Compound & Space group & Case & Theory & Remark & Result \\
\hline
BiSbTe & Pnma, No. 62 & at T = 300 K & r²SCAN+rVV10 & - & median MFP of heat-carrying phonons 13 nm; median group velocity v$_{g}$ of the heat carriers 1.2 km/s; median relaxation time τ of the heat carriers 12 ps \\
Al$_{2}$MgSe$_{3}$Te & P1, No. 1 & - & r²SCAN+rVV10 & - & max. phonon frequency 396 1/cm; highest Γ-point LO phonon wavenumber 393 1/cm; average phonon wavenumber 197 1/cm; Debye temperature Θ$_{D}$ based on the mean phonon frequency ⟨ω⟩ 379 K; largest frequency gap in the phonon band structure 51 1/cm; ZPVE 36.7 meV per atom \\
MoSe$_{2}$Te$_{6}$W$_{3}$ & P3m1, No. 156 & - & r²SCAN + SOC & The undoped crystal's own electrons and holes change the coefficient by 10 μV/K or more up to 10¹⁹ per cm³ at 300 K, up to 10¹⁹ at 600 K and up to 10²⁰ at 900 K, and the second set's often at heavier doping and lower temperature too. Those values, of which some even have their sign reversed, hang on the gap, and on giving electrons and holes the same relaxation time. r2SCAN usually makes a gap too narrow. HSE06 gives these bands a gap of 0.30 eV & Seebeck tensor component S$_{aa}$ at 300 K without doping -40 μV K⁻¹; Seebeck tensor component S$_{aa}$ at 600 K without doping -44 μV K⁻¹; Seebeck tensor component S$_{aa}$ at 900 K without doping -50 μV K⁻¹ \\
Ge$_{2}$MgO$_{6}$Sr & C2/c, No. 15 & holes & HSE06 + SOC & The holes are so heavy that they may hop rather than move in bands, which the calculation assumes & thermoelectric power at 300 K and a carrier density of 1e+18 cm⁻³ 772 μV K⁻¹; thermoelectric power at 300 K and a carrier density of 1e+19 cm⁻³ 573 μV K⁻¹; thermoelectric power at 300 K and a carrier density of 1e+20 cm⁻³ 375 μV K⁻¹; thermoelectric power at 300 K and a carrier density of 1e+21 cm⁻³ 174 μV K⁻¹ \\
In2TeSe4 & I4/m & at 600 K & r²SCAN+rVV10 & - & lattice thermal conductivity κ$_{L}$ 1.6 W/(m·K); monoisotopic lattice thermal conductivity 1.6 W/(m·K); lattice thermal conductivity of a polycrystal with 100 nm grains 1.2 W/(m·K); lattice contribution to the thermal diffusivity 1.1 mm²/s; volumetric heat capacity at constant volume 1.44 MJ/(m³ K); heat-capacity-weighted phonon–phonon linewidth in per cent of frequency 4.5 \\
chalcopyrite magnesium germanium arsenide & - & - & r2SCAN & - & Fröhlich polaron constant α of conduction electrons 0.110; electron polaron binding energy 4.1 meV; polaron mass for electrons 0.11 mₑ; hole Fröhlich coupling constant 0.181; hole polaron binding energy 6.8 meV; effective longitudinal optical phonon frequency 37 meV \\
CuAlTe2 & I-42d & - & r²SCAN+rVV10 & - & ∂P$_{a}$/∂T at constant strain at 300 K 1.4 MPa/K; compressive thermal stress along b per unit temperature rise in a fixed cell at 300 K 1.4 MPa/K; thermal pressure coefficient along the c axis at 300 K 1.4 MPa/K \\
Rb2NaFeF6 & Fm-3m & - & r²SCAN+U & - & root-mean-square displacement of Rb along one axis at 298 K 0.118 Å; root-mean-square displacement of Na along one axis at 298 K 0.102 Å; root-mean-square displacement of Fe along one axis at 298 K 0.084 Å; root-mean-square displacement of F along one axis at 298 K 0.125 Å \\